Relaxed structures from a DFT study of interstitial O near the interface of Al2O3 on GaN(0001)

They can include metastable forms and reference structures, such as a clean host or a free molecule. Learned potentials proposed many of the starting structures, and made any amorphous part.

A periodic cell (Al52Ga75H4N75O80), relaxed in HSE06:
286
Lattice="11.4785 0 0 -0.4415 11.47 0 -0.3313 -0.3754 23.6772" pbc="T T T"
N 7.862 5.496 0.035
N 0.796 10.088 0.034
N 8.744 2.453 0.106
N 2.531 4.001 0.072
N 10.957 4.785 0.116
N 6.965 8.553 0.149
N 6.545 0.168 0.231
N 0.337 1.682 0.176
N 4.754 6.266 0.151
N 3.91 9.362 0.179
N 1.686 7.061 0.251
N 10.046 7.833 0.284
N 9.159 10.887 0.279
Ga 5.165 1.478 0.663
Ga 2.161 2.181 0.674
Ga 7.362 3.735 0.665
Ga 4.326 4.468 0.723
Ga 2.549 10.621 0.735
Ga 8.305 0.728 0.848
Ga 10.479 3.004 0.755
Ga 1.228 5.24 0.79
Ga 9.577 6.005 0.788
Ga 6.558 6.749 0.764
Ga 3.488 7.571 0.803
Ga 0.341 8.359 0.823
Ga 5.671 9.825 0.824
Ga 10.968 11.336 0.794
Ga 8.687 9.083 0.879
N 2.118 2.175 2.639
N 5.193 1.437 2.654
N 10.508 2.966 2.707
N 7.409 3.726 2.667
N 4.337 4.487 2.679
N 1.237 5.256 2.742
N 9.609 6.02 2.739
N 6.531 6.786 2.726
N 3.445 7.559 2.74
N 2.546 10.611 2.701
N 10.957 11.375 2.737
N 8.294 0.69 2.775
N 0.351 8.335 2.757
N 8.725 9.09 2.803
N 5.651 9.85 2.76
Ga 3.442 0.922 3.331
Ga 5.656 3.207 3.32
Ga 2.587 3.941 3.283
Ga 4.765 6.267 3.349
Ga 6.514 0.18 3.363
Ga 0.361 1.698 3.352
Ga 8.736 2.481 3.368
Ga 10.926 4.745 3.351
Ga 7.839 5.498 3.354
Ga 1.678 7.061 3.358
Ga 10.058 7.804 3.388
Ga 6.96 8.565 3.402
Ga 3.874 9.349 3.37
Ga 0.798 10.114 3.398
Ga 9.184 10.882 3.397
N 2.605 3.92 5.216
N 6.527 0.171 5.312
N 3.44 0.912 5.291
N 0.357 1.702 5.314
N 8.759 2.469 5.326
N 5.668 3.207 5.281
N 10.933 4.755 5.316
N 7.845 5.516 5.306
N 4.749 6.279 5.307
N 1.657 7.05 5.317
N 10.061 7.808 5.339
N 6.967 8.58 5.344
N 3.866 9.335 5.323
N 0.784 10.107 5.342
N 9.191 10.88 5.344
Ga 1.272 5.214 5.699
Ga 5.197 1.436 5.942
Ga 7.422 3.733 5.949
Ga 4.338 4.478 5.91
Ga -0.085 -0.076 5.993
Ga 8.296 0.68 5.958
Ga 2.124 2.179 5.959
Ga 10.524 2.974 5.991
Ga 9.602 6.031 5.972
Ga 6.52 6.791 5.951
Ga 3.42 7.549 5.963
Ga 0.336 8.326 5.995
Ga 8.742 9.093 5.978
Ga 5.634 9.86 5.956
Ga 2.549 10.613 5.972
O 1.639 4.834 7.493
N -0.09 -0.05 7.948
N 8.294 0.672 7.91
N 5.189 1.435 7.892
N 2.132 2.11 7.925
N 7.446 3.738 7.899
N 4.404 4.477 7.858
N 9.511 6.063 7.915
N 6.489 6.826 7.894
N 3.383 7.557 7.916
N 0.302 8.398 7.942
N 8.746 9.106 7.926
N 5.623 9.875 7.902
N 2.535 10.596 7.921
N 10.525 2.987 7.954
Ga 8.748 2.443 8.548
Ga 5.698 3.205 8.51
Ga 4.732 6.288 8.504
Ga 6.966 8.617 8.519
Ga 3.867 9.347 8.548
Ga 6.52 0.189 8.553
Ga 3.452 0.869 8.591
Ga 0.356 1.702 8.642
Ga 2.774 3.785 8.572
N 0.944 5.499 8.555
Ga 7.777 5.548 8.567
Ga 10.044 7.806 8.597
Ga 0.767 10.141 8.62
Ga 9.191 10.888 8.581
Ga 10.693 4.772 8.7
Ga 1.637 7.243 8.703
N 5.64 3.253 10.434
N 4.755 6.326 10.428
N 6.488 0.246 10.497
N 3.405 0.922 10.544
N 8.732 2.449 10.483
N 2.628 3.953 10.491
N 7.777 5.547 10.53
N 6.979 8.673 10.451
N 3.854 9.383 10.487
N 9.214 10.894 10.529
N 0.342 1.66 10.639
N 10.057 7.764 10.555
N 0.79 10.052 10.585
N 10.768 4.747 10.652
N 1.691 7.116 10.667
Ga 1.195 5.231 10.845
Ga 7.394 3.724 11.062
Ga 4.385 4.556 11.088
Ga 6.487 6.884 11.083
Ga 3.485 7.607 11.129
Ga 8.762 9.12 11.1
Ga 5.627 9.929 11.07
Ga 8.273 0.672 11.175
Ga 5.155 1.52 11.167
Ga 2.128 2.213 11.219
Ga 10.452 2.928 11.188
Ga 2.535 10.616 11.217
Ga -0.077 -0.177 11.306
Ga 9.489 6.042 11.319
Ga 0.311 8.28 11.306
H 8.306 0.626 12.715
O 1.092 5.027 12.76
O 6.579 7.414 12.844
O 4.819 1.929 12.939
O 7.324 3.376 12.884
O 4.776 4.777 12.93
O 3.903 7.522 12.915
O 9.068 8.979 12.932
O 5.33 10.01 12.885
O 1.848 2.461 13.054
O 10.394 2.979 13.115
O -0.251 10.716 13.101
O 2.554 10.843 13.103
O 8.997 6.155 13.163
O 0.2 7.868 13.197
Al 8.133 7.697 13.681
Al 5.607 3.3 13.751
Al 0.516 3.612 13.764
Al 5.298 8.4 13.822
Al 8.721 2.908 13.907
Al 4.042 6.076 13.924
Al 0.847 6.361 13.878
Al 4.164 10.907 13.945
Al 10.565 9.21 14.087
Al 1.127 11.145 14.314
Al 2.826 2.41 14.551
O 2.426 6.187 14.738
O 8.649 1.333 14.761
O -0.286 5.249 14.801
Al 9.333 5.755 14.927
O 6.963 8.632 14.871
O 5.528 0.48 15.021
O 4.123 3.583 15.007
O 4.254 9.435 14.983
O 5.082 6.867 15.08
O 9.626 7.641 15.119
O 0.419 0.793 15.18
O 3.038 0.756 15.232
O 6.659 2.981 15.232
O 8.972 4.036 15.192
O 0.706 9.641 15.245
O 9.444 10.257 15.229
Al 10.146 0.512 15.368
O 1.34 3.165 15.357
Al 7.02 1.175 15.597
O 7.524 5.952 15.689
Al 7.968 9.645 15.954
Al 6.499 7.33 16.139
Al 7.463 4.229 16.299
Al 4.497 0.844 16.505
Al 2.422 6.487 16.488
Al 0.62 1.981 16.636
Al -0.15 5.059 16.604
O 7.253 11.097 16.56
Al 4.35 3.959 16.733
Al 4.066 9.16 16.667
O 10.327 1.449 16.841
O 2.583 8.214 16.836
O 0.758 6.479 16.904
Al 0.975 9.093 16.889
O 9.743 5.825 16.955
Al 9.613 7.608 17.03
O 7.968 8.285 17.1
O 6.146 1.438 17.211
O 3.814 2.369 17.293
O 5.923 4.514 17.382
O 3.237 5.22 17.409
O 5.324 8.063 17.361
O 10.77 8.892 17.442
O -0.015 3.56 17.509
O 3.974 10.755 17.466
O 8.509 3.823 17.778
Al 9.563 2.462 18.028
Al 7.146 0.368 18.078
O 1.5 1.403 18.125
O 1.55 9.853 18.473
Al 9.068 5.356 18.697
O 8.497 1.186 18.755
Al 3.3 2.326 18.98
O 9.696 7.208 19.001
Al 5.066 7.684 19.073
Al 10.277 9.313 19.117
Al 1.531 -0.019 19.203
Al 5.893 4.64 19.207
O 5.907 10.795 19.252
O -0.631 11.026 19.309
Al 0.31 3.468 19.38
O 2.135 3.683 19.351
Al 2.926 5.326 19.366
O 4.647 6.015 19.427
O 3.739 8.816 19.428
O 8.687 10.122 19.369
Al 4.089 10.654 19.357
O 10.56 2.2 19.504
O 10.705 4.954 19.465
O 1.671 6.647 19.463
O 3.389 0.604 19.599
Al 9.861 0.505 19.68
O 4.807 3.275 19.677
O 7.539 5.205 19.707
Al 1.936 8.449 19.651
Al -0.197 6.664 19.811
O 6.493 8.101 19.943
Al 7.114 9.689 19.867
O 0.108 8.502 20.081
O 1.579 -0.282 21.133
O 6.736 2.095 21.34
O 0.539 3.622 21.309
O 3.046 5.136 21.298
O 3.977 10.623 21.317
O 9.32 0.63 21.412
O 3.403 2.283 21.545
O 5.809 4.773 21.525
O 2.035 8.654 21.469
Al 5.243 2.941 21.552
O 8.963 3.857 21.585
Al 7.605 5.13 21.646
O 10.783 6.321 21.556
O 7.242 9.757 21.637
Al 3.164 0.454 21.666
O 8.02 6.921 21.726
O 4.829 7.646 21.739
O 10.029 9.263 21.743
Al 0.475 9.594 21.762
Al 8.347 2.134 21.897
Al 2.238 3.644 21.856
Al 10.609 4.521 21.903
Al 6.632 8.07 21.888
Al 4.481 5.898 21.966
Al 3.662 9.006 22
Al 9.628 7.527 22.136
Al 8.766 10.476 22.136
H -0.026 1.281 22.835
H 6.253 -0.242 22.89
H 1.347 6.712 22.91
N 3.1 0.504 23.64
N 5.268 2.858 23.639

A periodic cell (Al52Ga75H4N75O79), relaxed in r2SCAN:
285
Lattice="11.4785 0 0 -0.4415 11.47 0 -0.3313 -0.3754 23.6772" pbc="T T T"
N 7.848 5.505 0.034
N 0.787 10.1 0.033
N 8.738 2.467 0.114
N 2.517 4.013 0.091
N 10.95 4.799 0.14
N 6.533 0.177 0.232
N 0.337 1.704 0.205
N 4.734 6.263 0.184
N 6.95 8.561 0.15
N 3.894 9.365 0.187
N 1.667 7.063 0.271
N 10.028 7.847 0.282
N 9.148 10.905 0.279
Ga 5.154 1.487 0.676
Ga 2.16 2.206 0.727
Ga 7.348 3.746 0.676
Ga 2.538 10.63 0.744
Ga 10.469 3.02 0.779
Ga 4.301 4.465 0.774
Ga 1.221 5.241 0.831
Ga 9.558 6.021 0.794
Ga 6.542 6.757 0.774
Ga 3.468 7.577 0.824
Ga 0.323 8.373 0.823
Ga 5.655 9.834 0.828
Ga 10.959 11.352 0.795
Ga 8.291 0.743 0.853
Ga 8.669 9.101 0.878
N 5.185 1.439 2.664
N 2.119 2.217 2.708
N 10.499 2.993 2.729
N 7.396 3.736 2.673
N 4.29 4.479 2.748
N 9.578 6.045 2.74
N 6.503 6.796 2.731
N 2.531 10.619 2.706
N 10.941 11.4 2.737
N 8.279 0.709 2.779
N 1.217 5.269 2.794
N 3.414 7.562 2.76
N 0.32 8.36 2.754
N 8.697 9.114 2.8
N 5.63 9.86 2.763
Ga 3.439 0.925 3.349
Ga 5.649 3.205 3.337
Ga 6.505 0.184 3.375
Ga 0.352 1.719 3.369
Ga 8.729 2.496 3.384
Ga 2.536 3.987 3.44
Ga 10.899 4.783 3.377
Ga 7.811 5.509 3.355
Ga 4.739 6.271 3.366
Ga 1.637 7.081 3.379
Ga 10.028 7.829 3.382
Ga 6.936 8.576 3.404
Ga 3.856 9.351 3.382
Ga 0.78 10.138 3.393
Ga 9.168 10.902 3.397
N 6.535 0.159 5.324
N 3.473 0.848 5.298
N 0.357 1.726 5.324
N 8.787 2.474 5.34
N 5.727 3.168 5.288
N 10.789 4.827 5.313
N 7.767 5.524 5.307
N 4.72 6.273 5.317
N 1.579 7.186 5.31
N 10.013 7.847 5.334
N 6.942 8.587 5.346
N 3.859 9.304 5.333
N 0.763 10.176 5.335
N 9.175 10.898 5.343
N 2.743 3.787 5.438
Ga 11.364 -0.041 5.998
Ga 8.292 0.696 5.974
Ga 5.208 1.418 5.959
Ga 2.134 2.049 6.011
Ga 10.554 3.019 6.001
Ga 7.45 3.721 5.966
Ga 4.465 4.465 5.957
Ga 9.475 6.087 5.965
Ga 6.478 6.811 5.96
Ga 3.376 7.519 5.969
Ga 0.268 8.444 5.985
Ga 8.703 9.125 5.979
Ga 5.614 9.858 5.971
Ga 2.553 10.577 5.981
Ga 0.828 5.641 6.118
N 2.019 4.418 6.607
N -0.092 -0.086 7.949
N 8.303 0.682 7.93
N 5.202 1.411 7.906
N 7.466 3.725 7.917
N 4.476 4.455 7.89
N 9.545 6.058 7.913
N 6.513 6.818 7.902
N 3.355 7.494 7.912
N 0.293 8.353 7.934
N 8.727 9.113 7.926
N 5.607 9.859 7.92
N 2.535 10.559 7.926
N 2.15 2.031 7.962
N 10.577 3.012 7.958
Ga 2.681 3.862 8.342
Ga 5.714 3.169 8.541
Ga 4.749 6.267 8.493
Ga 6.956 8.609 8.531
Ga 3.84 9.291 8.548
Ga 6.527 0.176 8.577
Ga 3.477 0.832 8.61
Ga 0.368 1.67 8.626
Ga 8.791 2.464 8.556
Ga 10.938 4.856 8.568
Ga 7.81 5.526 8.574
Ga 1.553 6.986 8.552
Ga 10.021 7.816 8.585
Ga 0.778 10.095 8.622
Ga 9.188 10.886 8.592
N 2.582 3.975 10.351
N 4.768 6.313 10.41
N 6.483 0.242 10.533
N 8.748 2.448 10.493
N 5.638 3.217 10.468
N 7.796 5.528 10.535
N 1.673 7.022 10.544
N 10.046 7.757 10.536
N 6.973 8.659 10.463
N 3.844 9.351 10.483
N 9.21 10.883 10.539
N 3.416 0.889 10.559
N 0.334 1.625 10.613
N 10.86 4.756 10.551
N 0.788 10.014 10.582
Ga 4.362 4.541 11.02
Ga 1.223 5.2 10.957
Ga 2.12 2.207 11.108
Ga 10.485 2.932 11.135
Ga 7.399 3.711 11.064
Ga 6.49 6.862 11.085
Ga 3.469 7.568 11.081
Ga 8.755 9.11 11.105
Ga 5.614 9.913 11.08
Ga 8.28 0.666 11.195
Ga 5.132 1.503 11.216
Ga 0.318 8.23 11.244
Ga 2.529 10.579 11.22
Ga 9.521 6.028 11.277
Ga -0.517 11.266 11.31
H 8.316 0.616 12.729
O 1.141 5.012 12.801
O 6.566 7.383 12.848
O 1.88 2.447 12.946
O 7.327 3.345 12.885
O 4.782 4.781 12.871
O 3.873 7.505 12.885
O 9.06 8.958 12.931
O 5.298 10.012 12.889
O 4.694 1.987 13.006
O 10.435 3.001 13.08
O 9.03 6.133 13.137
O 0.213 7.831 13.14
O -0.26 10.693 13.105
O 2.538 10.787 13.093
Al 8.126 7.668 13.673
Al 5.628 3.343 13.752
Al 0.589 3.552 13.75
Al 5.275 8.399 13.811
Al 8.766 2.906 13.887
Al 4.045 6.053 13.899
Al 0.863 6.366 13.902
Al 4.128 10.915 13.985
Al 10.56 9.18 14.08
Al 1.132 11.075 14.313
Al 2.995 2.349 14.354
O 2.444 6.185 14.737
O 8.694 1.34 14.759
O -0.249 5.254 14.831
Al 9.371 5.746 14.911
O 6.956 8.631 14.856
O 5.595 0.47 15.002
O 4.157 3.635 14.973
O 4.252 9.43 14.992
O 5.073 6.854 15.069
O 9.635 7.637 15.103
O 0.478 0.738 15.21
O 3.146 0.7 15.15
O 6.67 2.984 15.229
O 8.982 4.039 15.172
O 0.703 9.548 15.223
O 9.45 10.259 15.224
O 1.468 3.086 15.267
Al 10.194 0.513 15.379
Al 7.064 1.186 15.591
O 7.538 5.962 15.663
Al 7.963 9.652 15.934
Al 6.494 7.33 16.129
Al 7.465 4.24 16.278
Al 4.545 0.856 16.491
Al 2.474 6.525 16.469
Al 0.707 2.028 16.597
Al -0.1 5.17 16.635
O 7.275 11.104 16.568
Al 4.332 3.975 16.705
Al 4.096 9.19 16.684
O 10.38 1.552 16.794
O 0.762 6.68 16.816
O 2.652 8.223 16.854
Al 0.954 8.938 16.869
O 9.761 5.846 16.957
Al 9.588 7.625 17.031
O 7.952 8.292 17.088
O 6.178 1.459 17.208
O 3.833 2.372 17.26
O 5.913 4.535 17.357
O 3.198 5.217 17.398
O 5.341 8.07 17.361
O 10.73 8.914 17.436
O 0.162 3.655 17.468
O 4.008 10.782 17.477
O 8.515 3.841 17.76
Al 9.536 2.46 18.007
Al 7.151 0.367 18.081
O 1.55 1.413 18.108
O 1.535 9.818 18.446
O 8.512 1.186 18.742
Al 9.062 5.371 18.698
Al 3.286 2.312 18.941
O 9.672 7.214 19.011
Al 5.068 7.684 19.069
Al 10.28 9.342 19.108
Al 1.552 -0.034 19.166
Al 5.883 4.636 19.184
O 5.921 10.807 19.269
O -0.62 11.055 19.284
Al 0.331 3.501 19.352
O 2.155 3.681 19.371
O 10.715 4.974 19.429
Al 2.921 5.331 19.375
O 4.638 6.014 19.404
O 1.654 6.647 19.44
O 3.748 8.826 19.438
O 8.692 10.14 19.374
Al 4.107 10.665 19.379
O 10.576 2.234 19.453
O 3.398 0.602 19.601
Al 1.936 8.453 19.645
Al 9.882 0.533 19.681
O 4.809 3.265 19.665
O 7.527 5.201 19.702
Al -0.216 6.679 19.827
O 6.492 8.101 19.945
Al 7.123 9.688 19.87
O 0.097 8.511 20.079
O 1.58 -0.285 21.125
O 0.53 3.635 21.308
O 3.033 5.152 21.309
O 3.976 10.628 21.339
O 9.334 0.655 21.409
O 6.73 2.096 21.35
Al 5.23 2.944 21.548
O 5.791 4.777 21.535
O 2.029 8.646 21.468
O 3.402 2.291 21.566
O 8.963 3.867 21.584
Al 7.59 5.136 21.645
O 10.771 6.322 21.562
O 7.242 9.765 21.64
Al 3.154 0.463 21.681
O 8.01 6.925 21.723
O 4.82 7.639 21.747
O 10.022 9.277 21.743
Al 0.471 9.598 21.764
Al 8.344 2.147 21.907
Al 2.229 3.65 21.867
Al 10.608 4.524 21.931
Al 6.621 8.075 21.891
Al 4.467 5.896 22.001
Al 3.654 9.003 22.009
Al 9.615 7.538 22.135
Al 8.763 10.495 22.137
H 6.238 -0.229 22.888
H -0.004 1.318 22.86
H 1.332 6.697 22.927
N 3.082 0.518 23.661
N 5.252 2.872 23.661
